BiVO3 (Cc) was studied in r²SCAN+U, where its largest atomic moment equals 1.49 μB, its magnetisation equals 0.00 T and its lead of parallel spins over the best other order equals -1 meV per magnetic atom.